DFT results

formula, space group, theory, incompressibility [GPa]
Ta2Os5GeB2, P4/mbm, DFT (PBEsol), 335
Mg14Rh6IrCu21, R-3, r2SCAN meta-GGA, 121
TiWFe₄BeSi, I4₁md, r2SCAN meta-GGA, 257
NiHf₆Te₈, R-3, r2SCAN meta-GGA, 25
InHf4S8, R-3m, r2SCAN meta-GGA, 29
RhBi₂, P31m, DFT (PBEsol), 56
Zn₂Be₃Te₅, C2, r2SCAN meta-GGA, 55
RbV16S4, Cmmm, r2SCAN meta-GGA, 83
Zr₃SnO₈, P-4m2, r2SCAN meta-GGA, 177
NiSe6I2, P-1, r2SCAN+rVV10, 21
Tl2Te, P63/mmc, r2SCAN+rVV10, 22
RuSn₄Te₂, P-3m1, r2SCAN meta-GGA, 24